Hg₁₀SSeTe₈ in P1, no. 1, Sb_{Te} defect (site 7 of 8), sublattice concentration 1/16 / LDA (remark: doubtful) / net spin moment of the cell 0.492 μB / largest spin moment on one atom 0.115 μB
Ti₂WRu in P4/mmm, no. 123 / r2SCAN+SOC / density of states within about 0.2 eV of the Fermi level 0.742 states/eV per atom / mean Fermi velocity 4.952 10⁵ m/s